Calculated properties

CoNi4Si10 (I4/m), under 5 GPa pressure | PBEsol | average volume per atom: 12.5 A^3/atom
Cs2FeGaS4 (C2), +1.5% (001) biaxial strain | SevenNet-l3i5 (machine-learned potential) | energy relative to the unstrained structure: 0.987 meV/atom | half-trace of the in-plane stress tensor (compression negative): 0.315 GPa
PbNbCSn (P3m1), under 1 GPa pressure | PBE (remark: doubtful) | a-axis lattice constant: 3.407 angstrom | lattice parameter c: 8.550 angstrom | volumetric mass density: 8.324 g/cm^3 | shortest Nb–neighbor distance in the first coordination shell: 1.972 angstrom | d_max from Nb to its first coordination shell: 1.972 angstrom | volume strain εV: -3.085 %
MoFe2Al (I4/mmm), +1.5% (001) biaxial strain | PBEsol | D(E) averaged from about 0.4 eV below to about 0.4 eV above EF: 0.678 states/eV per atom | maximum local spin moment: 1.081 μ_B | energy relative to the unstrained structure: 6.052 meV/atom | half-trace of the in-plane stress tensor (compression negative): 5.544 GPa
La2RuAlO6 (I4/m), +0.5% (001) biaxial strain | LDA | magnetic moment per atom: 0.10 μ_B/atom
Mn3Co6Ga2Sn (P-3m1) | PBEsol | magnetic moment per atom: 1.10 μ_B/atom
yttrium tantalate (P-4m2), under 2.5 GPa pressure | PBEsol | volume strain εV: -1.294 %
K4Au6S5 (P31m) | PBEsol | hole conductivity effective mass (directional harmonic mean): 1.882 m₀
Sr3HfTiO7 (I4mm), [100] axis strained uniaxially by -2.4% | PET-OMAD-S (machine-learned potential) | average volume per atom: 13.4 A^3/atom
tantalum dioxide (Pa-3) | r2SCAN | volumetric mass density: 11.02 g/cm^3 | mean distance to the closest neighbouring atom: 2.062 angstrom | a-axis lattice constant: 5.044 angstrom | average nearest-neighbor distance at the 6-coordinate Ta site: 2.062 angstrom [experiment: TaO2 (phase not stated): density 10 g/cm³ (tetragonal)]
Mg2LuTaO6 (P4/mmm) | PBEsol | theoretical band gap Eg: 0.00 eV
LuSiGeNbO8 (I-4m2), under 2 GPa pressure | PBE | average volume per atom: 11.5 A^3/atom